Computed values

crystal	functional	minimum Cu-Cu internuclear distance [Å]
Σ49 (9-14)[11-2] symmetric tilt grain boundary in fcc Cu	r²SCAN	2.24